LaZrCu₂Sb₂ (space group P-3m1, no. 164), at the lattice parameters of LaZrPd₂Sb₂
functional: DFT-HSE06
density of states within about 0.2 eV of the Fermi level: 0.365 states/eV per atom

BaAu₃Ga (space group I4mm, no. 107)
functional: DFT-r2SCAN
density of states within about 0.2 eV of the Fermi level: 0.427 states/eV per atom
Drude plasma energy (mean over directions): 4.041 eV
Drude plasma energy (in the basal plane): 4.325 eV
Drude plasma energy (along c): 3.401 eV
resistivity times mean free path, ρλ (mean over directions): 20.89 10⁻¹⁶ Ω m²
resistivity times mean free path, ρλ (in the basal plane): 18.84 10⁻¹⁶ Ω m²

MgSnSbBi (space group R3m, no. 160)
functional: DFT-HSE06
density of states within about 0.2 eV of the Fermi level: 0.122 states/eV per atom

ThSi2-type YSi2 (space group I41/amd), -1.5% uniaxial strain along [100]
functional: DFT (LDA)
density of states within about 0.2 eV of the Fermi level: 0.418 states/eV per atom